DFT results

When Cmc21 Gd3GaO6(110) on R-3m RbErS2(0001) is calculated with r²SCAN+rVV10, the work of separation is 0.572 J/m², the shortest distance across is 2.69 Å and the interface dipole is 1.08 eV. We ran r²SCAN+rVV10 on Pnma CaH2(100) on I-42d CdSnP2(110) and found that its work of separation is 1.02 J/m², its shortest distance across is 1.44 Å and its interface dipole is -1.15 eV.